First-principles data

PBEsol+DMFT run on TaFeAs (No. 62) finished: largest lasting moment of a d shell in the paramagnet = 0.131 μB, largest instantaneous moment of a d shell = 1.703 μB
PBEsol+DMFT run on IrCo6Pt (No. 187) finished: largest lasting moment of a d shell in the paramagnet = 0.813 μB, largest instantaneous moment of a d shell = 1.649 μB
PBEsol+DMFT run on CuPtF6 (No. 163), neutral copper monovacancy (VCu), supercell of 48 atoms finished: largest lasting moment of a d shell in the paramagnet = 0.947 μB, largest instantaneous moment of a d shell = 0.985 μB
PBEsol+DMFT run on Ta3Mo (Fm-3m) finished: largest lasting moment of a d shell in the paramagnet = 0.086 μB, largest instantaneous moment of a d shell = 1.747 μB, mass enhancement of the quasiparticles = 1.024
PBEsol+DMFT run on CrPt6Cu (Fm-3m), neutral Cu vacancy, 32-atom cell finished: largest lasting moment of a d shell in the paramagnet = 3.702 μB, largest instantaneous moment of a d shell = 3.904 μB
PBEsol+DMFT run on NiAg2Cu4 (No. 8) finished: largest lasting moment of a d shell in the paramagnet = 0.184 μB, largest instantaneous moment of a d shell = 0.968 μB, mass enhancement of the quasiparticles = 1.391
PBEsol+DMFT run on Heusler FeCo2Ge (Fm-3m) finished: largest lasting moment of a d shell in the paramagnet = 2.572 μB, largest instantaneous moment of a d shell = 2.761 μB
PBEsol+DMFT run on NaBa3Ru2O9 (No. 164) finished: largest lasting moment of a d shell in the paramagnet = 1.432 μB, largest instantaneous moment of a d shell = 2.124 μB
PBEsol+DMFT run on Hf8NiGe3 (No. 89) finished: largest lasting moment of a d shell in the paramagnet = 0.077 μB, largest instantaneous moment of a d shell = 1.056 μB, mass enhancement of the quasiparticles = 1.029
PBEsol+DMFT run on Sc6CrTe2 (No. 189), sulfur dopant on a tellurium site (STe), site fraction 1/6 finished: largest lasting moment of a d shell in the paramagnet = 0.398 μB, largest instantaneous moment of a d shell = 2.181 μB
PBEsol+DMFT run on WRu4Al3(100) slab (No. 139), 8.5 Å thin film finished: largest lasting moment of a d shell in the paramagnet = 0.117 μB, largest instantaneous moment of a d shell = 1.479 μB, mass enhancement of the quasiparticles = 1.117
PBEsol+DMFT run on beta-vanadium(V) oxide, germanium dopant on an oxygen site (Ge(O)) (site 5 of 5), site fraction 1/20 finished: largest lasting moment of a d shell in the paramagnet = 1.261 μB, largest instantaneous moment of a d shell = 1.851 μB
PBEsol+DMFT run on Ni7Al (No. 225) finished: largest lasting moment of a d shell in the paramagnet = 0.222 μB, largest instantaneous moment of a d shell = 1.036 μB
PBEsol+DMFT run on Pt6Ni5Al (C2/m) finished: largest lasting moment of a d shell in the paramagnet = 0.388 μB, largest instantaneous moment of a d shell = 1.064 μB, mass enhancement of the quasiparticles = 1.705
PBEsol+DMFT run on iron(II) niobate(010) slab (No. 12), 7.5 Å thin film finished: largest lasting moment of a d shell in the paramagnet = 3.869 μB, largest instantaneous moment of a d shell = 3.889 μB
PBEsol+DMFT run on ZrTiPd(110) slab (No. 107), 11.2 Å thin film finished: largest lasting moment of a d shell in the paramagnet = 0.430 μB, largest instantaneous moment of a d shell = 1.715 μB, mass enhancement of the quasiparticles = 1.175
PBEsol+DMFT run on corundum-type titanium sesquioxide (No. 167) finished: largest lasting moment of a d shell in the paramagnet = 0.156 μB, largest instantaneous moment of a d shell = 1.329 μB
PBEsol+DMFT run on Zr3NiCu2Al3 (No. 157), zinc dopant on a copper site (ZnCu), site fraction 1/6 finished: largest lasting moment of a d shell in the paramagnet = 0.021 μB, largest instantaneous moment of a d shell = 1.003 μB
PBEsol+DMFT run on MnGaGe (P4/nmm), Bi substituting for Ge, 1 in 8 finished: largest lasting moment of a d shell in the paramagnet = 2.103 μB, largest instantaneous moment of a d shell = 2.678 μB
PBEsol+DMFT run on HfCrFeAl (No. 216) finished: largest lasting moment of a d shell in the paramagnet = 2.709 μB, largest instantaneous moment of a d shell = 3.090 μB
PBEsol+DMFT run on wolframite-type InVO4 (P2/c), Y substituting for In, 1 in 4 finished: largest lasting moment of a d shell in the paramagnet = 0.055 μB, largest instantaneous moment of a d shell = 1.454 μB
PBEsol+DMFT run on BaMn2As2O (P4/mmm) finished: largest lasting moment of a d shell in the paramagnet = 3.673 μB, largest instantaneous moment of a d shell = 3.835 μB
PBEsol+DMFT run on Zr2VFe3 (No. 166), sodium dopant on a zirconium site (Na(Zr)), site fraction 1/8 finished: largest lasting moment of a d shell in the paramagnet = 0.878 μB, largest instantaneous moment of a d shell = 2.016 μB
PBEsol+DMFT run on TaNiGe (Pnma) finished: largest lasting moment of a d shell in the paramagnet = 0.045 μB, largest instantaneous moment of a d shell = 0.996 μB, mass enhancement of the quasiparticles = 1.117